Calculated properties

amorphous SiO2 with 4.1 F per nm², reaction F* + MoOCl4 → MoOFCl4* (bound by one of its O in the place of that F), 1.45 nm² cell by r2SCAN+rVV10 (remark: one patch of a glass that a learned potential made; the slab has a lower form) -> length of the new Mo-F bond in the product 1.87 Å, length of the new O-Si bond in the product 1.62 Å